With r²SCAN, we obtain for Ba3Ir2Sn4 [C2/m] a colour CIELAB (L*) of 71, a colour CIELAB (a*) of -2, a colour CIELAB (b*) of 1 and a colour CIELAB (C*) of 2.
With r2SCAN+rVV10, we obtain for CsKPuCl6 [#163] an electron density of states mass of 18 m_e, an effective density of conduction states at 300 K of 1.9e+21 per cm³, a distance to the next conduction band of its spin of 0.00 eV, a distance to the conduction bottom of the other spin of 1.02 eV, a hole mass of 22 m_e and a hole density of states mass of 7.0 m_e.
With r2SCAN+U, we obtain for Ra2ScUO6 [#225] a calculated band gap of 2.8 eV.
Calculations on TlHgNpBr6 [#149] with r2SCAN+rVV10 yield an electron mass (in the ab plane) of 1.1 m_e and an electron mass (along c) of 0.91 m_e.
With r²SCAN, we obtain for Ag2AlCr2S6 [#12] a log moment slope with log volume of 0.52 and a hydrostatic bulk modulus of 62.7 GPa.
With r²SCAN, we obtain for ScHfTi2N4 [#10] an elastic constant (C44) of 195 GPa, an elastic constant (C55) of 199 GPa, an elastic constant (C66) of 185 GPa, an elastic constant (C15) of -18.6 GPa, an elastic constant (C25) of 19.1 GPa and an elastic constant (C35) of 0.4 GPa.
With r²SCAN, we obtain for Ti4Ta2In3N3 [#15] a states at the Fermi level of 0.48 per eV per atom.
Calculations on Rh2SnSb [#26] with r²SCAN yield a states at the Fermi level per eV per atom of its element (Rh 4d) of 0.18, a states at the Fermi level per eV per atom of its element (Sn 5s) of 0.023, a states at the Fermi level per eV per atom of its element (Sn 5p) of 0.11, a states at the Fermi level per eV per atom of its element (Sb 5s) of 0.023 and a states at the Fermi level per eV per atom of its element (Sb 5p) of 0.14.